{"compound": "P diffusion in bulk fcc Cu", "method": "RPBE", "remark": "the same calculation in r2SCAN missed its lab check", "energy of the substitutional P above the most stable state of P there [eV]": 0.00, "energy of the pair of substitutional P and a vacancy on Cu sites above the most stable state of P there [eV]": 0.78, "energy of the P interstitial or interstitialcy above the most stable state of P there [eV]": 1.87}